Calculated properties

| Formula | Space group | System | lab value | Method | Remark | Result |
|---|---|---|---|---|---|---|
| LaBi3Ge3Se9S3 | R3c | - | - | DFT-HSE06 | - | theoretical band gap 1.9 eV |
| cubic IrBe₂Al | Fm3̄m | (331) surface plane | - | DFT-PBEsol | - | surface energy 1.6 J/m² |
| cubic ScMgRuSb | F4̄3m | - | - | Meep, on r2SCAN with the gap of HSE06 | - | wire-grid extinction ratio at 365 nm 49.7 dB; wire-grid transmittance at 365 nm 59 % |
| CuTiO3 | P-1 | - | - | r2SCAN+U | without scattering by spins | lattice thermal conductivity along a at 300 K by the Boltzmann equation in r2SCAN+U 9.08 W/(m K); lattice thermal conductivity along b at 300 K by the Boltzmann equation in r2SCAN+U 8.49 W/(m K); lattice thermal conductivity along c at 300 K by the Boltzmann equation in r2SCAN+U 9.41 W/(m K); lattice thermal conductivity in its best direction at 300 K by the Boltzmann equation in r2SCAN+U 10.12 W/(m K); mean lattice thermal conductivity with one isotope of each element at 300 K by the Boltzmann equation in r2SCAN+U 8.09 W/(m K) |
| hexagonal Nd₃ScBi₅ | P6₃/mcm | - | - | r2SCAN+rVV10 | - | formation energy -1.0 eV per atom |
| orthorhombic Pt₁₀Zn₇Ga₃ | Pmm2 | (103) surface plane | - | DFT-r2SCAN | - | surface energy 1.4 J/m² |
| rhombohedral Hf₂IrAl₃ | R3̄m | - | - | DFT-r2SCAN | - | density 10.51 g/cm³; energy above competing phases 5 meV/atom; cohesive energy 5.89 eV/atom; states at Fermi level 0.50 per eV per atom |
| orthorhombic TbRe₄Ge₂ | Cmmm | - | - | DFT-r2SCAN | - | spread of the superconducting gap over the Fermi surface in r2SCAN 74 %; coherence length without defects in r2SCAN 47 nm; London penetration depth without defects 74 nm; product of λ and the phonons' mean square energy in r2SCAN 197 meV²; logarithmic mean energy of the phonons that couple in r2SCAN 11.6 meV |
| rhombohedral HgCd₃InTe₅I | R3c | - | - | DFT-HSE06 | - | theoretical band gap 1.4 eV |
| triclinic Tl₂Ba₂Bi₂Mg₁₁F₃₄ | P1̄ | - | - | DFT-r2SCAN | - | bulk modulus 59 GPa |
| orthorhombic Ir₂PtInSn₂ | Amm2 | - | - | DFT-r2SCAN | - | bulk modulus 163 GPa |
| 2H-aluminum phosphide | - | - | - | G0W0 from r2SCAN | - | theoretical excess of the least direct gap over the band gap by G0W0, before the exciton 0.55 eV |
| rhombohedral Zr₂PTe₂ | R3̄m | - | - | r2SCAN+D4 | - | volume 25 Å³ per atom |
| NaCl-type tin monosulfide | - | - | SnS (Pnma): formation enthalpy = -100 kJ/mol (298 K) | DFT-r2SCAN | - | formation energy -0.4 eV per atom |
| BaMg4SnBi2 | R-3m | - | - | PBE0 | - | volume 31 Å³ per atom |
| orthorhombic CdGeS | Imm2 | - | - | r2SCAN+rVV10 | - | theoretical band gap 0.4 eV |
| orthorhombic MgZnTe₃ | Pnma | - | - | DFT-HSE06 | - | theoretical band gap 1.6 eV |
| ZrAsTe | Immm | - | - | DFT-r2SCAN | - | shear modulus 45 GPa; Young's modulus 112 GPa |
| cubic YCu₃O₃ | Im3̄ | - | - | r2SCAN+U | - | density 5.91 g/cm³; energy above competing phases 62 meV/atom |
| tetragonal HgZnS₂ | I4̄2d | - | - | HSE06+D3 | - | theoretical least direct gap 1.72 eV; theoretical band gap with spin-orbit coupling 1.71 eV; density 6.28 g/cm³; energy above competing phases 8 meV/atom |
| K7Na3Zn4Ge4S17 | P-43m | - | - | DFT-HSE06 | - | net magnetic moment 0.0 μB per atom |
| trigonal BiIn₃Te₂ | P3̄m1 | (011̄3) surface plane | - | r2SCAN+rVV10 | - | surface energy 0.5 J/m² |
| trigonal RbNaNb₂Se₄ | P3̄m1 | - | - | r2SCAN+rVV10 | - | energy above competing phases 33 meV/atom |
| La2SnTe7 | Cmmm | - | - | DFT-PBEsol | - | resistivity at 300 K of a square wire 8 nm wide 45.1 μΩ cm |